First-principles data

Compound & Space group & Case & Theory & Remark & Result \\
\hline
Ru(Me-amd)2 adsorbed on Ru(0001) & - & Me-amd: N,N'-dimethylacetamidinate & rev-vdW-DF2 & - & shortest bond from adsorbate Ru to surface Ru 2.51 Å; shortest bond from adsorbate N to surface Ru 2.10 Å; shortest bond from adsorbate C to surface Ru 2.21 Å; longest Ru-N bond length within the adsorbate 2.14 Å; longest C-N bond length within the adsorbate 1.49 Å; C-C bond length within the adsorbate 1.51 Å \\
Al2SiO5 in the amorphous state & - & reaction Si-O + NH3 → Si-NH2 + H-O of one molecule with one Si-O bond, at the bond with the lowest transition state found & rev-vdW-DF2 on r2SCAN+rVV10 geometries & barely checked against measurements; a learned potential made the glass; probably about 0.2 eV too low, to judge by coupled cluster on molecules; the search is unsure in glasses with a metal; the attacked bond doesn't fully break; includes the molecule's move from another atom, where it may react more easily & activation barrier (from the molecule's lowest state beside the bond) 1.41 eV \\
the gas-phase reaction MoO2Br2 + Si(OOH)(OSiH3)3 → MoO(OOSi(OSiH3)3)(OH)Br2 & - & second reactant: a molecular model of a hydroperoxide; surface modeled: silica & ωB97X-D3(BJ) & the new group bends back onto the metal, which a surface may not allow & H-O distance (broken bond, in the product) 4.15 Å; H-O Mayer bond order (broken bond, in the product) 0.00; Mo-O distance (new bond in the product) 1.88 Å; Mo-O Mayer bond order (new bond in the product) 1.04; H-O distance (new bond in the product) 0.97 Å; H-O Mayer bond order (new bond in the product) 0.93 \\
In2O3 in the amorphous state & - & O vacancy holding two H (charge +2) & DFT-r2SCAN & not checked against measurements; a learned potential made the glass; without the cell's charged background, about 0.2 eV higher per unit of positive charge; with the core hole its sign may differ & initial-state O 1s binding-energy shift (averaged over the O other than a hydroxyl's within 4 Å of the defect, relative to the same atoms without it, mean over 4 sites) 0.13 eV; initial-state O 1s binding-energy shift (averaged over the O other than a hydroxyl's within 4 Å of the defect, relative to the same atoms without it, lowest of 4 sites) 0.06 eV; initial-state O 1s binding-energy shift (averaged over the O other than a hydroxyl's within 4 Å of the defect, relative to the same atoms without it, highest of 4 sites) 0.18 eV \\
gas-phase reaction TeCl2 + H2O → TeCl(OH) + HCl & - & - & transition-state theory on CCSD(T)//PBE0-D3(BJ) & not checked against measurements; the barrier from the reactants' complex may be much higher & log10 of the rate per molecule in s⁻¹ under 100 Pa of the co-reactant (200 °C) -4.0; log10 of the rate per molecule in s⁻¹ under 100 Pa of the co-reactant (300 °C) -2.8; log10 of the rate per molecule in s⁻¹ under 100 Pa of the co-reactant (400 °C) -2.0 \\
α-alumina & R-3c & F–F defect pair (FO–FO), charge 0, atom: O with 4 Al at 1.79 to 2.06 Å, 3.1 Å from the defect & r2SCAN ΔSCF & such values missed their lab check & core-level O 1s binding-energy shift (relative to the perfect crystal) -1.04 eV; initial-state part of the O 1s shift (relative to the perfect crystal) -0.65 eV; final-state (screening) part of the O 1s shift (relative to the perfect crystal) -0.39 eV \\
elementary reaction Ta(CH3)3(NH2)Cl2* + H* → Ta(CH3)2(NH2)Cl2* + CH4* on ε-TaN(10-11) with N termination & - & - & harmonic transition-state theory on rev-vdW-DF2 & this method missed its lab check on barriers; the barrier may be far too high, as the path may not begin at the reactant's lowest pose; the path may not begin at the reactant's pose & log10 of the backward rate constant in s⁻¹ (300 °C, per site at unit coverages) -15.1 \\
AlN (wurtzite), Sc content 33.3% of cation sites & - & (0001) film at -2% biaxial strain, one quasi-random Al32Sc16N48 cell, single domain & DFT-r2SCAN & not checked against measurements & piezoelectric constant e33 1.73 C/m²; piezoelectric constant e31 -0.75 C/m²; piezoelectric constant e15 -0.38 C/m²; piezoelectric constant e31,f of a clamped film -1.63 C/m² \\
tungsten & Im-3m & O(i) diffusion & r2SCAN+rVV10 on rescaled r2SCAN geometries & the same calculation in r2SCAN missed its lab check on diffusivities & migration barrier for diffusion in three dimensions (without zero-point energy) 0.15 eV; migration barrier for diffusion in three dimensions (with zero-point energy from r2SCAN) 0.11 eV \\
Si32P4O74 supercell representing PSG with Si/P = 8 & - & reaction Si-O + H2 → Si-H + H-O of one molecule with one Si-O bond, at one 1.63 Å bond picked as typical, with the attacked Si bonded to 4 O, and the leaving O to 2 Si at an angle of 130° to the bond, at the transition state & r2SCAN+rVV10 & the glass is a bond-switching model & imaginary wavenumber with the rest of the glass held still 1103 cm-1; distance from the attacked Si to the leaving O 1.89 Å; distance from the attacked Si to the molecule's attacking H 1.68 Å; distance from the molecule's attacking H to the transferred H 1.03 Å; distance from the leaving O to the transferred H 1.19 Å \\
gas-phase dissociative electron attachment e⁻ + SiH3(StBu) → SiH2(StBu) + H⁻ & - & - & r2SCAN-D4//ωB97X-D3(BJ) & not checked against measurements & thermochemical threshold energy at 0 K 2.89 eV \\
a-HfO2 (6.7 OH/nm²) & - & reaction OH* + BuCCH → C6H9* + H2O (BuCCH = 1-hexyne), 1.19 nm² cell & HSE06-D3(BJ)//r2SCAN+rVV10 & r2SCAN+rVV10 missed its lab check on barriers; one patch of a glass that a learned potential made & activation barrier (from the adsorbed state) 1.08 eV; transition-state energy (relative to the separated reactants) -0.06 eV \\
carbon-doped oxide (SiCOH) with one CH3 for every three Si (amorphous Si30C10O55H30 model) & - & one HF molecule & r2SCAN on r2SCAN+rVV10 geometries & not checked against measurements; the glass is a bond-switching model & solution energy at the lowest site (from the free gas, negative if bound, median over 5 cells) -0.44 eV \\
gas-phase DEA channel Ru(OH)3 + e⁻ → Ru(OH)2 + OH⁻ & - & - & ωB97M-V//ωB97X-D3(BJ) & not checked against measurements & thermochemical threshold energy at 0 K 1.34 eV \\
magnesium oxide & - & N interstitial (N(i)) & DFT-HSE06 & the guest may have taken a host atom's site & distance from the N atom to its nearest neighbour, Mg (charge -3) 1.97 Å \\
gaseous Rh(CO)(NH3)⁻ & - & singlet, anion of: ammine(carbonyl)rhodium & ωB97X-D3(BJ) & - & Hirshfeld charge on the Rh atom -0.55 e; Hirshfeld charge on the carbonyl ligand -0.49 e; Hirshfeld charge on the ammine ligand 0.04 e \\
gaseous TeH(OMe) & - & name: hydrido(methoxo)tellurium & r2SCAN-D4//ωB97X-D3(BJ) & not checked against measurements & vertical ionization energy 8.52 eV; adiabatic ionization energy 8.17 eV; adiabatic electron affinity 0.95 eV; anion vertical detachment energy 1.71 eV \\
titanium disilicide & Cmcm & native Ti interstitial (Ti(i)), having pushed one Si off its site & RPBE + defect scattering theory & not checked against measurements; less reliable, as a host atom has left its site; another form may be the real one & residual resistivity in the dilute limit (averaged over directions) 62.0 μΩ cm per at.% \\
F⁻-induced Si–C bond scission in Si(CH3)2(OH)–CH3 (low-k SiCOH cluster model) in aqueous solution & - & 3 further explicit waters, etchant at 1 mol/L, direct path with no adduct & PBE0-D3(BJ)/SMD//B3LYP-D4 & this method missed its lab check & Gibbs energy barrier at 25 °C (largest rise from the reactants or any minimum reached first) 172.8 kJ/mol; log10 of the Eyring rate per bond in s⁻¹ (25 °C, 1 mol/L of etchant) -17.5 \\
gas-phase negative ion formation via e⁻ + SnFBr3 → SnFBr2 + Br⁻ & - & - & CCSD(T)//ωB97X-D3(BJ) & not checked against measurements & thermochemical threshold energy at 0 K -0.24 eV \\
amorphous SiO2 with 4.1 OH per nm² & - & S atom (bonded to O and Si of the surface) of adsorbed atomic S, coverage 0.69 per nm² & r2SCAN ΔSCF on r2SCAN+rVV10 geometries & not checked against measurements; one small patch, and a learned potential made the glass; the surface is metastable, as it has a lower form; a bond of the surface opens & core-level S 2p3/2 binding-energy shift (relative to S bonded to 2 H in gaseous H2S) -0.35 eV; initial-state part of the S 2p3/2 shift (relative to S bonded to 2 H in gaseous H2S) 1.43 eV; final-state (screening) part of the S 2p3/2 shift (relative to S bonded to 2 H in gaseous H2S) -1.78 eV \\
amorphous InGaZnO_x (In/Ga/Zn molar ratio 1/2/1) & - & O atom (bonded to 3 Ga; 3.01 Å from the defect) at interstitial H (charge -1; as H on metal; nearest metals Ga at 1.5 Å, Ga at 2.7 Å, In at 2.8 Å, Ga at 3.0 Å and Ga at 3.0 Å) & DFT-r2SCAN & such values missed their lab check; a learned potential made the glass; usually not the lowest form at this charge; includes a lasting rearrangement of the glass & quadrupole coupling C_Q of ¹⁷O 5.95 MHz; field-gradient asymmetry η 0.24 \\
the gas-phase reaction MoHF3 → MoF2 + HF & - & - & ωB97M(2)//PBE0-D3(BJ) & not checked against measurements & reaction enthalpy at 298 K 206.9 kJ/mol \\
amorphous InGaZnO_x (In/Ga/Zn molar ratio 3/1/1) & - & O atom (neighbours Zn at 2.00 Å (which has 4 O), In at 2.10 Å (5 O), In at 2.16 Å (6 O), In at 2.53 Å (6 O)), defect-free, quenched sample 4 & HSE06 ΔSCF on r2SCAN geometries & not checked against measurements; a learned potential made the glass & core-level O 1s binding-energy shift (relative to its element's mean in the defect-free film) -0.21 eV \\